Ag2RuSc3 (P4/mmm), (110) slab, slab thickness = 6.9 Å by r²SCAN => surface energy σ 1.46 J/m2
LuScO3 (Pnma), (001) surface, 10.6 Å film by SevenNet-l3i5 (machine-learned potential) => surface energy σ 1.36 J/m2